Compound, Space group, Theory, Result
MgNi3B2, P6222, DFT (r2SCAN), r2SCAN full-QHA average linear CTE at 300 K 9.7 ×10⁻⁶ K⁻¹; r²SCAN fraction of the positive part of CTE(300 K) compensated by modes with γi < 0 0.0 %
cubic nickel diphosphide, -, DFT (r2SCAN), r2SCAN full-QHA average linear CTE at 300 K 7.5 ×10⁻⁶ K⁻¹; r²SCAN fraction of the positive part of CTE(300 K) compensated by modes with γi < 0 0.0 %
Zr4Ni4Pb3Bi, P-43m, DFT (r2SCAN), r2SCAN full-QHA average linear CTE at 300 K 9.9 ×10⁻⁶ K⁻¹; r²SCAN fraction of the positive part of CTE(300 K) compensated by modes with γi < 0 0.0 %
CaLaTc₄Si₄, P4/mmm, DFT (r2SCAN), r2SCAN full-QHA average linear CTE at 300 K 7.5 ×10⁻⁶ K⁻¹; r2SCAN phonon-mode CTE compensation ratio −α_neg/α_pos at 300 K 0.0 %
Na₂Sr₂PbO₅, P1̄, DFT (r2SCAN), r2SCAN full-QHA average linear CTE at 300 K 12.9 ×10⁻⁶ K⁻¹; r2SCAN phonon-mode CTE compensation ratio −α_neg/α_pos at 300 K 0.0 %; r²SCAN thermal expansion mismatch with 17 × 10⁻⁶/K (average linear coefficient at 300 K) 4.6 ×10⁻⁶ K⁻¹
Os2TiAl, Fm-3m, "r2SCAN, fully quasi-harmonic", r2SCAN full-QHA average linear CTE at 300 K 6.2 ×10⁻⁶ K⁻¹
Zn₂VO₃(IO₄), Pc, DFT (r2SCAN), r2SCAN full-QHA average linear CTE at 300 K 10.4 ×10⁻⁶ K⁻¹; r²SCAN fraction of the positive part of CTE(300 K) compensated by modes with γi < 0 2 %; absolute difference between the r2SCAN mean linear thermal expansion coefficient at 300 K and 17 × 10⁻⁶/K 7.1 ×10⁻⁶ K⁻¹
Sc₃Be₈P₈, P3̄m1, DFT (r2SCAN), r2SCAN full-QHA average linear CTE at 300 K 9.0 ×10⁻⁶ K⁻¹; r²SCAN fraction of the positive part of CTE(300 K) compensated by modes with γi < 0 0.0 %